Ta₃HfC₄ [Pmmm]; PET-OMat-S (machine-learned potential); min. optical phonon freq. at Γ (imag. as negative): 81.64 cm⁻¹
Li₂N₂S₃O₃ [C2], +1% [100] uniaxial strain; r2SCAN0+D4; computed lowest direct band-gap energy E_dir: 2.735 eV
MoSSe, 2D sheet, biaxial strain ε∥ = -1%; PET-OMAD-S (machine-learned potential); min. optical phonon freq. at Γ (imag. as negative): 132.2 cm⁻¹
MoSiC₂ [P3m1]; PET-MAD-S 1.6 (machine-learned potential); bulk modulus B0: 215 GPa
CoCu [Cm]; MEAM (force field); bulk modulus B0: 174 GPa
Co₃Ta₇B₈ [P6/mmm]; DFT-PBE; largest local spin magnetic moment μ_spin: 0.520 μ_B
AlGa₂N₃ [P3m1], applied [1-100]–[0001] shear of +6.75%; DFT (LDA); hole effective mass (harmonic mean over directions): 0.458 m₀
Ta3WMo2 [Amm2]; DFT-PBEsol; electronic DOS in a window of about ±0.2 eV centered on the Fermi energy: 0.659 states/eV per atom
BiOCl (bismuth oxychloride) [P4/nmm], using the YOCl cell parameters; DFT-PBE (remark: doubtful); hole effective mass (harmonic mean over directions): 1.179 m₀
Fe4RhCo3 [P4/mmm]; MACE-MPA-0 (machine-learned potential); bulk modulus B0: 212 GPa
GeZr₂TiO₈ [Pmm2]; DFT-PBE; conduction-band effective mass: 0.56 m₀
sinoite (disilicon dinitride oxide); DFT-PBEsol; hole effective mass (harmonic mean over directions): 2.381 m₀
Pd₅Co₂Fe₃ [C2/m], ε_biax = +0.8% in the (100) plane; DFT-PBE; magnetic moment per atom: 1.45 μB/atom
ordered Ga₀.₅Al₀.₅P₀.₅Sb₀.₅ [P3m1]; DFT (r2SCAN); Debye temperature from elastic wave velocities: 357.4 K
CdCu₆Li [P4/mmm]; DFT-PBEsol (remark: doubtful); avg. NN distance rNN: 2.533 Å; c: 7.251 Å
AlGaPN [Pmm2]; DFT-PBE (remark: doubtful); electronic DOS in a window of about ±0.2 eV centered on the Fermi energy: 0.040 states/eV per atom
CuGaSSe [Pmm2]; PET-OMAD-S+D3(BJ) (machine-learned potential); enthalpy of formation: -0.52 eV/atom
ordered InCl₀.₅I₀.₅ [Amm2]; rVV10; conduction-band effective mass: 0.25 m₀
L12 Au₃Cu; PET-OMat-S (machine-learned potential); longitudinal sound speed in the polycrystalline material: 3.207 km/s; transverse elastic wave velocity in the polycrystal: 1.195 km/s; Debye temperature from elastic wave velocities: 158.7 K
AgNi₃Li₃O₈ [R-3m], pressure: 15 GPa; PET-OMat-S (machine-learned potential); V/N: 8.7 Å³ per atom
SnHfS₄ [Cmmm], ε_biax = -1.5% in the (001) plane; MACE-MPA-0 (machine-learned potential); elastic strain energy: 3.199 meV per atom; average in-plane stress (tensile positive): -1.494 GPa
AlCu₆Ge [Pmm2]; PET-OMAD-S (machine-learned potential) (remark: without LO-TO splitting); highest optical phonon frequency at Γ: 299 cm⁻¹
SiC [P3m1]; DFT-PBE; min. optical phonon freq. at Γ (imag. as negative): 181.7 cm⁻¹
2H-WS2 [P63/mmc], -1.5% uniaxial strain along [11-20]; r2SCAN+D3(BJ); min. optical phonon freq. at Γ (imag. as negative): 25.67 cm⁻¹